Calculated properties

Within r2SCAN, Sc4PSb3 [Cmmm] is found to have a B$_{0}$ of 77 GPa. V$_{9}$TiRe$_{2}$ [Cmmm] was studied in PBEsol, where its B$_{0}$ equals 221 GPa. Within rVV10, In$_{2}$AsPSe$_{8}$ [P1] is found to have a B$_{0}$ of 24 GPa. AgCr$_{4}$NiTe$_{8}$ [F$\bar{4}$3m] was studied in PBEsol, where its B$_{0}$ equals 67 GPa. Li$_{2}$YSbSe$_{4}$ [P2/m] was studied in PBEsol, where its B$_{0}$ equals 44 GPa. Ga$_{2}$GeSe [I$\bar{4}$2d] was studied in PBEsol, where its B$_{0}$ equals 57 GPa. Within HSE06, La$_{2}$RhSe [P4/mmm] is found to have a B$_{0}$ of 71 GPa. Within MACE-MPA-0 (machine-learned potential), ScHf$_{2}$N$_{2}$ [Immm] is found to have a B$_{0}$ of 169 GPa. Sc3Ir2Ag [P4/mmm] was studied in HSE06, where its B$_{0}$ equals 128 GPa. Within r2SCAN, CaMg2PAs [P3m1] is found to have a B$_{0}$ of 59 GPa. BaMgAg [P4/nmm] was studied in PBEsol, where its B$_{0}$ equals 25 GPa. Within LDA, Sn$_{3}$STe$_{3}$Se$_{2}$ [P1] is found to have a B$_{0}$ of 38 GPa. Within HSE06, Mn2Bi [P4/nmm] (remark: not the ground state) is found to have a B$_{0}$ of 53 GPa. Within EAM (force field), TaWTi [Amm2] is found to have a B$_{0}$ of 179 GPa. ordered Mg$_{0.4}$Cd$_{0.6}$Te [I$\bar{4}$m2] was studied in PBEsol, where its B$_{0}$ equals 39 GPa. RbMgSbBr6 [P312] was studied in PBEsol, where its B$_{0}$ equals 13 GPa. Li$_{12}$BiSb$_{3}$ [Pm$\bar{3}$m] was studied in PBEsol, where its B$_{0}$ equals 33 GPa. La$_{3}$FeSb [P4mm] was studied in HSE06, where its B$_{0}$ equals 47 GPa. Within PBEsol, Zr$_{3}$C [R$\bar{3}$c] is found to have a B$_{0}$ of 130 GPa. Within r2SCAN, MgAg2GeS4 [I-4] is found to have a B$_{0}$ of 61 GPa. Within MACE-MPA-0 (machine-learned potential), ordered K$_{0.5}$Li$_{0.5}$TlO [Cm] is found to have a B$_{0}$ of 22 GPa. IrCu$_{3}$Ag$_{2}$ [P$\bar{3}$m1] was studied in PBEsol, where its B$_{0}$ equals 175 GPa. Within SevenNet-l3i5 (machine-learned potential), Sr$_{2}$GaSn [Amm2] is found to have a B$_{0}$ of 30 GPa. Within PET-MAD-S 1.6 (machine-learned potential), In$_{3}$Al$_{2}$P$_{4}$Bi [R3m] is found to have a B$_{0}$ of 62 GPa. Within PBEsol, hexagonal YLuAl6 [P-6m2, hexagonal] is found to have a B$_{0}$ of 78 GPa. BaMg$_{2}$P$_{2}$O$_{8}$ [R$\bar{3}$] was studied in PBEsol, where its B$_{0}$ equals 73 GPa. Within MACE-MPA-0 (machine-learned potential), SrGa$_{5}$ [P6/mmm] is found to have a B$_{0}$ of 39 GPa. Within PBEsol, Pd$_{5}$PtCu$_{2}$ [I4/mmm] is found to have a B$_{0}$ of 206 GPa. Within PBEsol, TiNbAl [Imm2] is found to have a B$_{0}$ of 141 GPa. Rb$_{3}$AgF$_{4}$ [Immm] was studied in PET-MAD-S 1.6 (machine-learned potential), where its B$_{0}$ equals 31 GPa. VTi$_{3}$Si$_{2}$Ge$_{2}$ [Pm] was studied in PBEsol, where its B$_{0}$ equals 151 GPa. tetragonal ZrO$_{2}$ (at p = 5 GPa) was studied in PBEsol, where its B$_{0}$ equals 217 GPa. Experimentally, ZrO2 (phase not stated) at ambient pressure has a bulk modulus of 212 GPa.